Computed values

strontium orthoplumbate [Pbam, #55] was studied in r²SCAN, where its vibrational contribution to the free energy at 50 K equals 49 meV/atom, its vibrational contribution to the free energy at 100 K equals 46 meV/atom, its vibrational contribution to the free energy at 200 K equals 34 meV/atom, its vibrational contribution to the free energy at 298 K equals 12 meV/atom, its vibrational contribution to the free energy at 600 K equals -94 meV/atom and its vibrational contribution to the free energy at 1000 K equals -292 meV/atom.
Within r2SCAN+rVV10, AuRbBr3 [C2/m, #12] is found to have a vibrational contribution to the free energy at 50 K of 14 meV/atom, a vibrational contribution to the free energy at 100 K of 3 meV/atom, a vibrational contribution to the free energy at 200 K of -33 meV/atom, a vibrational contribution to the free energy at 298 K of -82 meV/atom, a vibrational contribution to the free energy at 600 K of -274 meV/atom and a vibrational contribution to the free energy at 1000 K of -589 meV/atom.
Within r2SCAN+U, VSnCa2O6 [P21/c, #14] is found to have a vibrational contribution to the free energy at 50 K of 64 meV/atom, a vibrational contribution to the free energy at 100 K of 63 meV/atom, a vibrational contribution to the free energy at 200 K of 55 meV/atom, a vibrational contribution to the free energy at 298 K of 40 meV/atom, a vibrational contribution to the free energy at 600 K of -45 meV/atom and a vibrational contribution to the free energy at 1000 K of -212 meV/atom.
Within r²SCAN, RuMn2Si [F-43m, #216] is found to have a vibrational contribution to the free energy at 50 K of 40 meV/atom, a vibrational contribution to the free energy at 100 K of 37 meV/atom, a vibrational contribution to the free energy at 200 K of 24 meV/atom, a vibrational contribution to the free energy at 298 K of 0.0 meV/atom, a vibrational contribution to the free energy at 600 K of -114 meV/atom and a vibrational contribution to the free energy at 1000 K of -324 meV/atom.
B20 cobalt monogermanide [P213, #198] was studied in r²SCAN, where its vibrational contribution to the free energy at 50 K equals 36 meV/atom, its vibrational contribution to the free energy at 100 K equals 34 meV/atom, its vibrational contribution to the free energy at 200 K equals 19 meV/atom, its vibrational contribution to the free energy at 298 K equals -7 meV/atom, its vibrational contribution to the free energy at 600 K equals -126 meV/atom and its vibrational contribution to the free energy at 1000 K equals -344 meV/atom.
Within r2SCAN+rVV10, SnRbCsTeS2 [C2/m, #12] is found to have a vibrational contribution to the free energy at 50 K of 21 meV/atom, a vibrational contribution to the free energy at 100 K of 12 meV/atom, a vibrational contribution to the free energy at 200 K of -19 meV/atom, a vibrational contribution to the free energy at 298 K of -62 meV/atom, a vibrational contribution to the free energy at 600 K of -236 meV/atom and a vibrational contribution to the free energy at 1000 K of -527 meV/atom.
tin sesquioxide [R-3, #148] was studied in r2SCAN+rVV10, where its vibrational contribution to the free energy at 50 K equals 61 meV/atom, its vibrational contribution to the free energy at 100 K equals 59 meV/atom, its vibrational contribution to the free energy at 200 K equals 47 meV/atom, its vibrational contribution to the free energy at 298 K equals 28 meV/atom, its vibrational contribution to the free energy at 600 K equals -67 meV/atom and its vibrational contribution to the free energy at 1000 K equals -250 meV/atom.
α-manganese selenide [Fm-3m, #225] was studied in r²SCAN, where its vibrational contribution to the free energy at 50 K equals 23 meV/atom, its vibrational contribution to the free energy at 100 K equals 18 meV/atom, its vibrational contribution to the free energy at 200 K equals -6 meV/atom, its vibrational contribution to the free energy at 298 K equals -42 meV/atom, its vibrational contribution to the free energy at 600 K equals -194 meV/atom and its vibrational contribution to the free energy at 1000 K equals -456 meV/atom.
InZnAsTe [R3m, #160] was studied in r2SCAN+rVV10, where its vibrational contribution to the free energy at 50 K equals 24 meV/atom, its vibrational contribution to the free energy at 100 K equals 18 meV/atom, its vibrational contribution to the free energy at 200 K equals -6 meV/atom, its vibrational contribution to the free energy at 298 K equals -42 meV/atom, its vibrational contribution to the free energy at 600 K equals -196 meV/atom and its vibrational contribution to the free energy at 1000 K equals -459 meV/atom.
ZnSrOTe [P63mc, #186] was studied in r²SCAN, where its vibrational contribution to the free energy at 50 K equals 33 meV/atom, its vibrational contribution to the free energy at 100 K equals 29 meV/atom, its vibrational contribution to the free energy at 200 K equals 8 meV/atom, its vibrational contribution to the free energy at 298 K equals -23 meV/atom, its vibrational contribution to the free energy at 600 K equals -160 meV/atom and its vibrational contribution to the free energy at 1000 K equals -400 meV/atom.
holmium scandate [Pnma, #62] was studied in r²SCAN, where its vibrational contribution to the free energy at 50 K equals 62 meV/atom, its vibrational contribution to the free energy at 100 K equals 60 meV/atom, its vibrational contribution to the free energy at 200 K equals 51 meV/atom, its vibrational contribution to the free energy at 298 K equals 34 meV/atom, its vibrational contribution to the free energy at 600 K equals -56 meV/atom and its vibrational contribution to the free energy at 1000 K equals -231 meV/atom.
Cs3CoBr5 [I4/mcm] was studied in r2SCAN+U+rVV10, where its vibrational contribution to the free energy at 50 K equals 13 meV/atom, its vibrational contribution to the free energy at 100 K equals 2 meV/atom, its vibrational contribution to the free energy at 200 K equals -35 meV/atom, its vibrational contribution to the free energy at 298 K equals -84 meV/atom, its vibrational contribution to the free energy at 600 K equals -278 meV/atom and its vibrational contribution to the free energy at 1000 K equals -596 meV/atom.